At the r²SCAN level, diffusion of the pair of substitutional Zr and a vacancy on Al sites in bulk L12 Al3Sc (remark: not checked against measurements) shows an energy barrier for migration of 1.16 eV.
According to RPBE on rescaled r2SCAN geometries, a single Cl atom inserted into amorphous Ta75Si25 (in one cell, at the highest saddle of the easiest endless path, with nearby atoms Si 2.34, Ta 2.37, Ta 2.38, Ta 2.40, Ta 2.80 Å away, without zero-point energy) (remark: not checked against measurements; the glass itself settled at a site, which makes this unsure; a most stable site has a host atom moved to another place, and a lower one may have been missed; for H in metallic glasses such barriers are mostly above the measured ones; a learned potential made the glass) has a diffusion activation energy of 2.42 eV.
At the DD-r2SCAN + one-dimensional multiphonon theory with HSE06 coupling level, Mn incorporated on the Ti sublattice in rutile (TiO2) (net spin 3 μB at charge 0 and 4 μB at charge -1) (remark: depends on the cell's size; from an extrapolated curve; such values missed their lab check badly, and real capture can be far faster) shows a direct multiphonon-emission cross section for conduction-band electron capture at 300 K, q = 0 of 3.1e-17 cm².
At the r²SCAN level, the complex formed by a substitutional Sn dopant and an interstitial H atom in cubic diamond (C) (net spin 0 μB at charge +1 and 1 μB at charge 0) (remark: the pair isn't bound at some charges) shows a mass-weighted lattice relaxation ΔQ between the +1 and 0 charge states of 2.18 amu^½ Å and a largest shift in atomic position between the relaxed +1 and 0 charge states of 0.81 Å.